DFT-LDA run on V5Pd intermetallic in Cmmm, no. 65, pressure: 4.5 GPa finished: mean atomic volume = 12.5 A^3/atom
r2SCAN+D3(BJ)+SOC run on LuAu2AgGa2 intermetallic in P-3m1, no. 164 finished: mean atomic volume = 17.9 A^3/atom
PET-OMat-S (machine-learned potential) run on GeSiC in P3m1, no. 156, pressure: 6 GPa finished: mean atomic volume = 13.5 A^3/atom
SG4 run on V2NiCu intermetallic in P4/mmm, no. 123 finished: mean atomic volume = 11.8 A^3/atom
r2SCAN meta-GGA run on HfNiGe in P63mc finished: mean atomic volume = 15.5 A^3/atom
CHGNet 0.3.0 (machine-learned potential) run on LaCuSnS3 in P21/m finished: mean atomic volume = 24.8 A^3/atom
HSE06 hybrid DFT run on AgCu6In intermetallic in P-6m2, no. 187 finished: mean atomic volume = 13.9 A^3/atom
SevenNet-l3i5 (machine-learned potential) run on Co4N in Pm-3m finished: mean atomic volume = 10.3 A^3/atom
WC run on ordered LiCl0.75Br0.25 in Pm-3m, no. 221 finished: mean atomic volume = 17.3 A^3/atom
PET-OMat-S (machine-learned potential) run on LaPtSi (lanthanum platinum silicide) in I41md, no. 109, (001)-plane biaxial strain: -0.5% finished: mean atomic volume = 22.3 A^3/atom
r2SCAN meta-GGA run on In2GaAsSb2 in P3m1, no. 156 finished: mean atomic volume = 30.8 A^3/atom
DFT-LDA run on ZrSn2S3Se3 in P3m1, no. 156, (0001)-plane biaxial strain: -0.5% finished: mean atomic volume = 23.0 A^3/atom